Calculated properties

* ruthenium-containing Σ = 5 (001) twist boundary in face-centred cubic Ir, substituting for Ir, 2.71 solute atoms per nm²: r²SCAN + Landauer transport (remark: this method missed its lab check on pure metals' clean boundaries; may not be converged) RA_doped − RA_clean 0.028 fΩ m², RA product 0.632 fΩ m², mean electron reflection probability 56.1 %, G/A (Landauer) 0.8887 ×10¹⁵ S/m²